1. indium gallium oxide (amorphous, 3 In per 1 Ga), In atom (bonded to 6 O; 3.50 Å from the defect) (the higher in coupling of 2 such) at an O vacancy holding two H (charge +2; as one H on metal and a hydroxyl; the missing O was bonded to 1 In and 2 Ga; nearest metals Ga at 1.7 Å, Ga at 2.2 Å, In at 2.4 Å, In at 3.2 Å and Ga at 3.4 Å): LAK on r²SCAN geometries (remark: such values missed their lab check, which had only other elements; a learned potential made the glass; includes a lasting rearrangement of the glass) ¹¹⁵In nuclear quadrupole coupling constant (C_Q) 242 MHz
2. CsCl-type RhMg, r2SCAN lattice parameters and atomic positions: r²SCAN with spin–orbit coupling + Boltzmann transport with a constant relaxation time (remark: the same calculation in r2SCAN missed its lab check on Hall coefficients for a constant mean free path) ordinary Hall coefficient for ωcτ ≪ 1 at 295 K (RH < 0 for electrons) 0.545 ×10⁻¹⁰ m³/C
3. amorphous InGaZnO4 of low density (5.24 g/cm³), O atom (bonded to 2 Ga and 1 Zn; 3.06 Å from the defect) at an O vacancy (charge +2; the missing O was bonded to 2 Ga and 1 Zn; nearest metals Zn at 2.8 Å, Ga at 3.0 Å, Ga at 3.1 Å, Ga at 3.1 Å and Zn at 3.1 Å): DFT-r2SCAN (remark: such values missed their lab check; a learned potential made the glass; includes a lasting rearrangement of the glass) ¹⁷O C_Q 5.77 MHz, electric field gradient asymmetry parameter 0.32
4. isolated neutral O–Ni diatomic system, lowest electronic state obtained, classical binary collision, repulsive part of the potential only, energy in the centre-of-mass frame: scalar-relativistic CCSD(T) (remark: not checked against measurements) σm at 100 eV 2.05 Å², σm at 300 eV 1.18 Å², σm at 1000 eV 0.594 Å², σm at 3000 eV 0.264 Å²
5. indium zinc oxide (amorphous, 2 In per 1 Zn), O atom (neighbours Zn at 1.92 Å (which has 4 O), In at 2.07 Å (5 O), In at 2.10 Å (6 O), In at 2.42 Å (6 O); 1.86 Å from the defect) at an O vacancy (charge +2; the missing O was bonded to 3 In and 1 Zn; nearest metals Zn at 1.9 Å, In at 2.3 Å, In at 2.6 Å, In at 2.7 Å and In at 3.2 Å): DFT-r2SCAN (remark: such values missed their lab check; a learned potential made the glass) ¹⁷O C_Q -1.57 MHz, electric field gradient asymmetry parameter 0.53
6. a-In–Ga–Zn–O with cation ratio In:Ga:Zn = 2:1:3, Ga atom (with a share of the trapped electrons; neighbours O at 1.86, 1.90 and 1.98 Å; nearest metal In at 2.62 Å; 3.84 Å from the defect) at interstitial H (charge -1; as a hydroxyl; nearest metals Zn at 2.4 Å, Zn at 2.5 Å, In at 2.6 Å, In at 2.6 Å and In at 2.7 Å): LAK on r²SCAN geometries (remark: such values missed their lab check; a learned potential made the glass; metals trap two of the electrons, and in HSE06 such forms are almost never as stable as charge +1; includes a lasting rearrangement of the glass) C_Q(⁷¹Ga) 28.1 MHz, electric field gradient asymmetry parameter 0.28
7. HCOOH on clean RuAl(110), adsorbed without dissociation, 1.00/nm²: rev-vdW-DF2 (remark: the same calculation in r2SCAN+rVV10 missed its lab check; at best metastable, as a reacted form is lower in r2SCAN+rVV10) E_ads (negative for stable adsorption) -0.87 eV
8. tetragonal GeSi3 [P-4m2], Pd-for-Si substitution (Pd_Si), ordered alloy, Wyckoff 1c, site NN: 4 Si, d_avg = 2.36 Å: DD-RSH-CAM (remark: this method missed its lab check on levels) E_ZPL (hole capture, initial charge -1) 0.67 eV, relaxation energy E_rel (hole capture, initial charge -1) 0.13 eV, average phonon energy for hole capture in charge state -1 31 meV, lower bound to the Huang-Rhys S factor for hole capture at a centre in charge state -1 4.3, crossing-point barrier for nonradiative multiphonon hole capture by the center in charge state -1 0.54 eV, peak emission energy Eem for hole capture at charge -1 (if radiative) 0.54 eV
9. gaseous HMe-amd, name: N,N'-dimethylacetamidine: ωB97M-V//ωB97X-D3(BJ) ionization energy without geometry relaxation 8.24 eV, ionization energy (adiabatic) 7.84 eV
10. intralayer interstitial Si in free-standing monolayer MoS2 (2H phase): rev-vdW-DF2 (remark: the same atoms are lower as another defect; not checked against measurements) formation energy when neutral (from diamond-structure Si) 4.38 eV
11. TiSi2 [Cmcm], randomly placed Si atoms on Ti sites, 6.1 per 100 lattice sites, or 18% of the Ti sites: DFT-PBEsol (remark: many defects may have changed form on relaxing) d_min(Ti–Ti) 3.18 Å, smallest separation between any titanium atom and its nearest silicon neighbour 2.46 Å, d_min(Si–Si) 2.28 Å
12. Ni2Al3 [P-3m1], Ti on Ni's site: PBEsol + defect scattering theory (remark: not checked against measurements) orientationally averaged specific residual resistivity (dilute limit) 47.9 μΩ cm per at.%
13. CH3OH* → CH2OH* + H* on Ir(111): harmonic transition-state theory on optB88-vdW//rev-vdW-DF2 (remark: the same calculation in rev-vdW-DF2 missed its lab check on barriers) log10 k_fwd (s⁻¹) at 200 °C 5.9, log10 k_fwd (s⁻¹) at 300 °C 7.1, log10 k_fwd (s⁻¹) at 400 °C 8.0, log10 of the reverse reaction rate per site in s⁻¹ at unit coverages and 300 °C 5.7, log10 of the reactive sticking probability at 300 °C -3.4
14. CH3CH(CH2)NC* → CH3C(CH2)NC* + H* on Ni(111): optB88-vdW//rev-vdW-DF2 (remark: the same calculation in rev-vdW-DF2 missed its lab check) activation energy from the adsorbed reactant 0.71 eV
15. SiO2/Si3N4 stack, N atom (bonded to 3 Si at 1.68 to 1.76 Å; 3.8 Å from the defect's centre; 3.7 Å into the amorphous Si3N4 from the interface) at a Si dangling bond (backed by two N and one O) (charge -1; 0.2 Å into the amorphous Si3N4 from the interface) in a stack: r²SCAN ΔSCF on HSE06 geometries (remark: atoms' shifts narrowly missed their lab check; one small model of the interface) ΔEB(N 1s) referenced to the average line position inside the a-Si3N4 layer without the defect -0.51 eV
16. Si-N bond breaking by H2O in the water-solvated Si(NH2)3-NHBH2 cluster model of SiBN, 3 additional explicit water molecules, pure water, associative mechanism: LC-ωPBE-D3(BJ)/SMD//B3LYP-D4 (remark: this method missed its lab check) ΔG(separated reactants → reactant complex) at 25 °C 10.8 kJ/mol, activation free energy from the separated reactants to the first transition state (Si–O bond formation) at 25 °C 75.1 kJ/mol, G(first intermediate, adduct) − G(separated reactants) at 25 °C -13.7 kJ/mol, ΔG(TS2, Si–O formation + H transfer) vs. separated reactants at 25 °C 67.2 kJ/mol, ΔG of the second intermediate vs. separated reactants (adduct, 25 °C) -13.7 kJ/mol, ΔG(TS3, Si–N cleavage + H transfer) vs. separated reactants at 25 °C 70.1 kJ/mol
17. SnO2 (P42/mnm) doped on the Sn site at an atomic ratio As/(As+Sn) of 6.25% (1.7×10²¹ cm⁻³), periodically repeated neutral dopants, lattice constants fixed at the undoped r2SCAN values, no SOC: DFT-r2SCAN (remark: the same calculation in HSE06 missed its lab check) optical effective mass for E ∥ c (pure host, rigid bands, equal electron count) 0.399 m_e, Drude effective mass transverse to the c axis of the dopant-free host with the same number of electrons in rigid bands 0.489 m_e
18. α-cristobalite SiO2(101) surface with 4.9 single silanols/nm², etch step (*O)2HfF2 + HF(g) + H2O(g) → (*O)HfF3 + *OH + H2O(g) (HF breaking the Hf-O back bond, with H2O as the proton's relay; once the site has reacted with 1 HF; Hf in place of the reacting Si atom; the site also has a dative bond to *OH), 1.63 nm² surface cell: rev-vdW-DF2//r²SCAN+rVV10 (remark: not checked against measurements; other bonds change too) reaction energy ΔE at the most favourable site found (isolated reactants to isolated products) -0.61 eV
19. an N vacancy near the interface of SiO2 on GaN(1-100), 6.2 Å into the GaN from interface 2, at a site bonded to 4 Ga: DFT-HSE06 (remark: one site in one model) total spin magnetisation in charge state +1 0.00 μB, smallest Ga-Ga interatomic distance across the vacant site (charge state +1) 3.15 Å
20. loss of OH from CoO(OH)2 to give CoO(OH) in the gas phase: ωB97M-V//ωB97X-D3(BJ) (remark: not checked against measurements; unsure, as CCSD(T) disagrees; the double hybrid and the other functionals disagree) ΔE_diss(0 K) 2.06 eV
21. formation of MoO(NH2)* and O* from MoO2(NH2)* on the Mo/N-terminated β-Mo2N(001) slab: r²SCAN+rVV10//rev-vdW-DF2 (remark: the same calculation in rev-vdW-DF2 missed its lab check) activation energy from the adsorbed reactant 0.95 eV
22. gaseous BMe3(AsH3)⁻, doublet, in loosely held pieces, anion of: (arsine)trimethylboron: ωB97X-D3(BJ) shortest d(B–C) 1.636 Å, internuclear separation R(B–As) 3.360 Å
23. hexagonal La2O3 [P-3m1], interstitial P (P_i): DFT-r2SCAN (remark: this charge state isn't settled) dNN(P–O) at q = +5 1.53 Å, dNN(P–O) at q = +3 1.60 Å, dNN(P–O) at q = -1 1.68 Å
24. CCHO* → CCO* + H* on Mo(321): harmonic transition-state theory on optB88-vdW//rev-vdW-DF2 (remark: the same calculation in rev-vdW-DF2 missed its lab check on barriers) log10 k_fwd (s⁻¹) at 200 °C 5.3, log10 k_fwd (s⁻¹) at 300 °C 6.7, log10 k_fwd (s⁻¹) at 400 °C 7.7, log10 of the reverse reaction rate per site in s⁻¹ at unit coverages and 300 °C 4.7